Calculated properties

According to r2SCAN+rVV10, K2CeU2S6 (C2/m) has a Fermi-level density of states g(E_F) in the presence of SOC of 0.23 per eV per atom.
At the r2SCAN meta-GGA level, monoclinic NaInI4 (#14) shows a non-SOC r2SCAN band gap of 2.73 eV.
At the r2SCAN meta-GGA level, monoclinic MnNi3Cu4 (#12) shows a maximum local spin magnetic moment μ_spin within a sphere of 3.59 Bohr magnetons.
According to r2SCAN meta-GGA, monoclinic TiPd4Al (#12) has a Ti 3d PDOS at E_F (states/eV/Ti atom) of 1.06, a Pd 4d PDOS at E_F (states/eV/Pd atom) of 0.21 and an Al 3p PDOS at E_F (states/eV/Al atom) of 0.35.
According to r2SCAN meta-GGA, Ni6AsP (Amm2) has a calculated E_g of 0.00 eV.
At the r2SCAN meta-GGA level, orthorhombic Ta2BC (#63) shows a density of states at the Fermi energy of 0.32 per eV per atom.
According to r2SCAN meta-GGA, Y2Mg3Cu (R-3m) has a volume per atom of 23.3 Å3/atom.
According to r2SCAN meta-GGA, rhombohedral LaRhPt2 (#166) has an unscreened plasma energy of the conduction electrons of 2.92 eV, a lowest bare plasma energy over all polarisations of 2.71 eV, a lowest plasmon energy ħω_pl of 10.76 eV, a −Re(ε)/Im(ε) at a wavelength of 633 nm of 0.18, an absorptance averaged over the solar spectrum in the opaque limit of 37 % and a visible transmittance T_vis at a film thickness of 10 nm of 18 %.
At the r2SCAN meta-GGA level, rhombohedral Mg2MnTi3S8 (#166) shows a volume per atom of 19.9 Å3/atom.
At the r2SCAN meta-GGA level, monoclinic Hf3RhGe3 (#12) shows a hafnium 5d occupation number per atom of 3.1, a barycentre of the filled part of the Hf 5d band referenced to the Fermi energy of -2.63 eV, a rhodium 4d occupation number per atom of 8.4, a barycentre of the filled part of the Rh 4d band referenced to the Fermi energy of -3.24 eV, a germanium 4s occupation number per atom of 1.3 and a barycentre of the filled part of the Ge 4s band referenced to the Fermi energy of -9.78 eV.
According to r2SCAN+rVV10 shifted to the HSE06 gap, cubic KSrHgBi (#216) has a refractive index extrapolated to infinite wavelength of 4.17, an electronic dielectric constant of 17.4, an index of refraction n for 589 nm light of 3.52, an energy at which direct absorption first reaches 1 per micrometre of 1.18 eV, a calculated absorption onset relative to the band gap of 0.11 eV and an energy at which direct absorption first reaches 10 per micrometre of 1.31 eV.
According to r2SCAN meta-GGA, tetragonal CrPd2Pt (#119) has a mean Bader charge on chromium atoms of 1.10 e, a mean Bader charge on palladium atoms of -0.23 e and a mean Bader charge on platinum atoms of -0.63 e.
According to r2SCAN meta-GGA, MgMnPt4Ga2 (C2/m) has a formation energy from the elements of -0.72 eV per atom.
At the r2SCAN+rVV10 level, Na2SrCl4 (Cmcm) shows an energy separation between the two highest valence bands of 0.05 eV.
At the r2SCAN+U shifted to the HSE06 gap level, monoclinic Ce2Ti2SiO9 (#12) shows a refractive index at 589 nm normal to the ab plane of 2.14, a real part of the refractive index for E ∥ a at 589 nm of 2.20 and a refractive index along the b axis at 589 nm of 2.22.
At the r2SCAN meta-GGA level, monoclinic VNi6Rh2 (#12) shows a density of states at the Fermi energy of 0.93 per eV per atom.